First-principles data

h-BN, oxygen–silicon complex (O(N)–Si(B)), expt. lattice, Q = -2 by DFT (r2SCAN) -> Bader charge of N (one atom 3.6 Å from the defect's centre) -2.20 e, Bader charge of N (one atom 3.7 Å from the defect's centre) -2.21 e, Bader charge of N (one atom 3.8 Å from the defect's centre) -2.20 e, Bader charge of N (mean over 2 atoms 3.9 Å from the defect's centre) -2.21 e
α-PbO2-type TiO2 with 4 V for Ti and 1 Ti vacancy in 12 formula units, minimum-energy configuration among those examined, at zero applied stress by DFT (PBEsol) (remark: the same calculation in r2SCAN+rVV10 missed its lab check; these methods wrongly put other TiO2 phases below rutile; the α-PbO2-type cell's phonons weren't tested) -> energy relative to the rutile phase -10.2 meV per formula unit